r2SCAN+rVV10 predicts that S/m-ZrO₂(1̄11) (bare surface) (adsorbate surface density 0.75 × 10¹⁸ m⁻²) has a net charge of the adsorbed species by Bader partitioning of -0.11 e, an adsorption-induced vacuum level shift of 0.09 eV and an unsigned net spin moment of the adsorbate by Hirshfeld population analysis of 0.00 μB.

r2SCAN+rVV10 gives AlMe3 adsorbed on zinc-blende ZnS(110), with one H2S for each top Zn, a third of them split into SH and H (undissociated, 0.82 molecules/nm²) a net charge of the adsorbed species by Bader partitioning of 0.00 e and an adsorption-induced vacuum level shift of 0.44 eV.

r2SCAN+rVV10 gives SiMe4 adsorbed on bare Ti(0001) (coverage 0.84 per nm², intact) (remark: the slab's magnetism is unchecked; the slab's magnetism is probably much exaggerated; some Bader basins are ill defined) a net charge of the adsorbed species by Bader partitioning of -0.13 e.

rev-vdW-DF2 gives Si-terminated CoSi₂(111) slab with adsorbed cyclo[C(CH₂CH₃)(SiCl₂)CHCHCHCH] a net charge of the adsorbed species by Bader analysis of -1.91 e, a ΔWF on adsorption, 1.49 nm² per adsorbate of -0.32 eV and a highest harmonic wavenumber of the adsorbate of 3010 cm^-1.

r2SCAN+rVV10 predicts that Ru(EtCp)2 adsorbed on amorphous Si2N2O with 1.7 NH2, 3.4 OH and 3.4 NH per nm² (undissociated, 0.85 molecules/nm²) (remark: one small patch, and a learned potential made the glass; the surface is metastable, as it has a lower form) has a net charge of the adsorbed species by Bader partitioning of 0.05 e and an adsorption-induced vacuum level shift of -0.55 eV.

rev-vdW-DF2 gives Al(CH₃)F adsorbed on the Mo (111) facet (remark: some starts fell apart, so it may be short-lived) a net charge of the adsorbed species by Bader analysis of -0.11 e, a ΔWF on adsorption, 1.2 nm² per adsorbate of -0.08 eV and a highest harmonic wavenumber of the adsorbate of 2949 cm^-1.

rev-vdW-DF2 predicts that SiF adsorbed on the Si-terminated C54-TiSi₂(111) surface precovered with 8.8 Si atoms/nm² (slab cell with a surface area of 1.36 nm²) has a net charge of the adsorbed species by Bader analysis of -0.11 e, a change in surface work function after adsorption of 0.02 eV and a highest harmonic wavenumber of the adsorbate of 791 cm^-1.

rev-vdW-DF2 gives adsorbed O₂ on Ir(111) with preadsorbed PF₃ at 2.9 per nm² (slab cell with a surface area of 1.03 nm²) a net charge of the adsorbed species by Bader analysis of -0.69 e, a change in surface work function after adsorption of 0.12 eV and a highest harmonic wavenumber of the adsorbate of 701 cm^-1.

r2SCAN+rVV10 predicts that benzene adsorbed on W(110), with half a layer of O in threefold hollows (2×1) (coverage 0.88 per nm², intact) has a net charge of the adsorbed species by Bader partitioning of 0.07 e and a Φ(with adsorbate) − Φ(without adsorbate) of -0.44 eV.

r2SCAN+rVV10 gives Sn(NMe2)4 adsorbed on fluorinated wurtzite ZnO(10-10), with 11.9 F per nm² (undissociated, 0.75 molecules/nm²) (remark: the surface is metastable, as it has a lower form; a bond of the surface opens) a net charge of the adsorbed species by Bader partitioning of 0.35 e and an adsorption-induced vacuum level shift of -1.82 eV.

r2SCAN+rVV10 predicts that HCOOH adsorbed on 4H-SiC(0001), with one OH on each top Si atom (coverage 1.02 per nm², intact) (remark: an idealized termination) has a net charge of the adsorbed species by Bader partitioning of -0.02 e and an adsorption-induced vacuum level shift of 0.00 eV.

rev-vdW-DF2 gives OH adsorbed on Si-terminated PtSi(011) (axes b < a < c) a net charge of the adsorbed species by Bader analysis of -0.79 e, a ΔWF on adsorption, 1.58 nm² per adsorbate of -0.08 eV and a highest harmonic wavenumber of the adsorbate of 3699 cm^-1.

r2SCAN+rVV10 gives CoCp2 adsorbed on a free monolayer of h-BN (undissociated, 0.74 molecules/nm²) a net charge of the adsorbed species by Bader partitioning of 0.02 e, an adsorption-induced vacuum level shift of -0.08 eV and an unsigned net spin moment of the adsorbate by Hirshfeld population analysis of 0.97 μB.

rev-vdW-DF2 predicts that atomic Si adsorbed on Si-terminated tetragonal MoSi2(112) precovered with 14.5 O per nm² (slab cell with a surface area of 1.24 nm²) (remark: the surface itself rearranges; the layer rearranges into a higher form than its reference, and a lower one may exist; the layer has a lower arrangement that the search missed; may include a further rebuilding of the surface) has a net charge of the adsorbed species by Bader analysis of -0.05 e, a change in surface work function after adsorption of -0.43 eV and a highest harmonic wavenumber of the adsorbate of 374 cm^-1.

rev-vdW-DF2 predicts that CH₃C(CH)C(CH₂)CH₃ adsorbed on the Ru (101̄5) facet has a net charge of the adsorbed species by Bader analysis of -0.69 e, a ΔWF on adsorption, 1.35 nm² per adsorbate of -0.55 eV and a highest harmonic wavenumber of the adsorbate of 3066 cm^-1.

rev-vdW-DF2 gives B(ads) on Cu(111) a net charge of the adsorbed species by Bader analysis of -0.08 e, a ΔWF on adsorption, 0.9 nm² per adsorbate of 0.08 eV and a highest harmonic wavenumber of the adsorbate of 608 cm^-1.

rev-vdW-DF2 gives SiHI₂ on the Si-terminated (101̄2) surface of NbSi₂ precovered with 6.5 Br/nm² (slab cell with a surface area of 1.53 nm²) (remark: the surface itself rearranges; the layer rearranges into a higher form than its reference, and a lower one may exist) a net charge of the adsorbed species by Bader analysis of -0.11 e, a change in surface work function after adsorption of 0.10 eV and a highest harmonic wavenumber of the adsorbate of 2159 cm^-1.

rev-vdW-DF2 predicts that CNH2 adsorbed on Ru/Si-terminated CsCl-type RuSi(110) has a net charge of the adsorbed species by Bader analysis of -0.85 e, a ΔWF on adsorption, 0.97 nm² per adsorbate of -0.83 eV and a highest harmonic wavenumber of the adsorbate of 3448 cm^-1.

rev-vdW-DF2 predicts that AlH₂(N(CH₃)₃) on IrAl(110) terminated by both Al and Ir (remark: a bond is so stretched that an adsorbate may be little more than its pieces; some starts fell apart, so it may be short-lived) has a net charge of the adsorbed species by Bader analysis of 1.07 e, a ΔWF on adsorption, 1.02 nm² per adsorbate of -1.64 eV and a highest harmonic wavenumber of the adsorbate of 3049 cm^-1.

r2SCAN+rVV10 predicts that MeOH adsorbed on Si(100)-(2×1), with one NH2 and one H on each dimer, and every NH2 on the same side of the row (coverage 0.85 per nm², intact) has a net charge of the adsorbed species by Bader partitioning of -0.04 e and an adsorption-induced vacuum level shift of -0.06 eV.

r2SCAN+rVV10 gives adsorbed NH₂ on clean Cu₂O(111) (undissociated, 0.81 molecules/nm²) (remark: distant slab atoms move, so it may depend on the cell's size; the surface is metastable, as it has a lower form) a net charge of the adsorbed species by Bader partitioning of -0.39 e, an adsorption-induced vacuum level shift of -0.28 eV and an unsigned net spin moment of the adsorbate by Hirshfeld population analysis of 0.16 μB.

rev-vdW-DF2 gives CHCHC adsorbed on Rh(111) precovered with 4.0 I per nm² (1.01 nm² cell) a net charge of the adsorbed species by Bader analysis of -0.48 e, a change in surface work function after adsorption of -0.08 eV and a highest harmonic wavenumber of the adsorbate of 3013 cm^-1.

r2SCAN+rVV10 gives hexafluorobutadiene adsorbed on bare Pt(111) (undissociated, 0.94 molecules/nm²) a net charge of the adsorbed species by Bader partitioning of -0.33 e and a Φ(with adsorbate) − Φ(without adsorbate) of 0.44 eV.

r2SCAN+rVV10 gives CoCp(CO)2 adsorbed on β-Si3N4(0001) with 6.0 NH2 and 6.0 NH per nm² (undissociated, 0.67 molecules/nm²) a net charge of the adsorbed species by Bader partitioning of -0.01 e and an adsorption-induced vacuum level shift of -0.11 eV.

r2SCAN+rVV10 gives SiMe2(NMe2)2 adsorbed on α-cristobalite SiO2(101) with 4.9 single silanols per nm² (undissociated, 0.61 molecules/nm²) a net charge of the adsorbed species by Bader partitioning of 0.15 e and an adsorption-induced vacuum level shift of -0.59 eV.

rev-vdW-DF2 gives Al(CH3CH(CH2)CH3)3 adsorbed on Al/Co-terminated CoAl(110) precovered with 3.8 CO per nm² (slab cell with a surface area of 1.6 nm²) (remark: an adsorbed state may be short-lived; it may split as it lands) a net charge of the adsorbed species by Bader analysis of 0.08 e, a change in surface work function after adsorption of -0.65 eV and a highest harmonic wavenumber of the adsorbate of 3037 cm^-1.

r2SCAN+rVV10 gives (2,4-dimethylpentadienyl)(ethylcyclopentadienyl)ruthenium adsorbed on hydroxylated monoclinic HfO2(-111), with 2.3 terminal OH and 2.3 bridging OH per nm² (undissociated, 0.76 molecules/nm²) a net charge of the adsorbed species by Bader partitioning of 0.04 e and an adsorption-induced vacuum level shift of -0.77 eV.

r2SCAN+rVV10 gives HfCl4 adsorbed on bare Pd(111) (coverage 0.95 per nm², intact) a net charge of the adsorbed species by Bader partitioning of 0.02 e and a Φ(with adsorbate) − Φ(without adsorbate) of 0.53 eV.

rev-vdW-DF2 gives adsorbed Ni(CH₂CHCH) on Ni/Si-terminated NiSi(111) a net charge of the adsorbed species by Bader analysis of -1.51 e, a ΔWF on adsorption, 1.16 nm² per adsorbate of -0.37 eV and a highest harmonic wavenumber of the adsorbate of 3013 cm^-1.

rev-vdW-DF2 predicts that adsorbed OSiO on Al-terminated θ-CuAl₂(001) (remark: the surface itself rearranges) has a net charge of the adsorbed species by Bader analysis of -2.45 e, a ΔWF on adsorption, 1.46 nm² per adsorbate of 0.19 eV and a highest harmonic wavenumber of the adsorbate of 650 cm^-1.

rev-vdW-DF2 predicts that MoO₂(HBr)(NH)Br adsorbed on the Mo/N-terminated (001) surface of β-Mo₂N (remark: some starts fell apart, so it may be short-lived) has a net charge of the adsorbed species by Bader analysis of -1.69 e, a ΔWF on adsorption, 1.08 nm² per adsorbate of 0.42 eV and a highest harmonic wavenumber of the adsorbate of 3381 cm^-1.

r2SCAN+rVV10 predicts that SnCl₄ on fluorinated alpha-Al₂O₃(0001) with 15.3 bridge-bonded F per nm² (undissociated, 0.73 molecules/nm²) has a net charge of the adsorbed species by Bader partitioning of 0.03 e and an adsorption-induced vacuum level shift of 0.04 eV.